First-principles data

Formula  Symmetry  Theory  Result
Li4Pr3Ge4  Immm  r2SCAN  states at the Fermi level per eV per atom of its element (Pr 5d) 0.38; states at the Fermi level per eV per atom of its element (Ge 4s) 0.008; states at the Fermi level per eV per atom of its element (Ge 4p) 0.33
TaPd5Ag2  I4/mmm  r2SCAN  field gradient Vzz (Ta) -5.84 ×10²¹ V/m²; field gradient's asymmetry (Ta) 0.00; quadrupole coupling size (Ta) 448 MHz; highest NQR line (Ta) 95.9 MHz; field gradient Vzz (Ag) -1.12 ×10²¹ V/m²; field gradient's asymmetry (Ag) 0.00
BiSbBr6  C2  r2SCAN+rVV10 shifted to the HSE06 gap  onset of direct absorption at 1 per μm 3.05 eV; computed onset above band gap 0.08 eV; onset of direct absorption at 10 per μm 3.49 eV; direct absorption at 589 nm 0.00 per μm; efficiency of an ideal solar cell 0.5 μm thick by direct absorption 4.0 %
SrAg2PuF8  Pmmm  r2SCAN  magnetic moment 0.00 μB per atom
GeVO(PO4)  P-1  r2SCAN+U  gap slope with pressure -19.0 meV/GPa; computed gap slope with log volume 0.72 eV; computed least direct gap slope with log volume 0.86 eV; log moment slope with log volume 0.03; hydrostatic bulk modulus 37.7 GPa
Ag5Hg4P8Cl5  C2/m  r2SCAN  hydrostatic bulk modulus 58.4 GPa
Heusler Ru2NbGa  Fm-3m  r2SCAN  interband onset 0.38 eV; sunlight absorbed by an opaque piece 46 %; daylight through a 10 nm film 13 %; mean interband ε2 from 800 to 2500 nm 11
Li(NH3)B3H8  Cc  HSE06  computed band gap 7.40 eV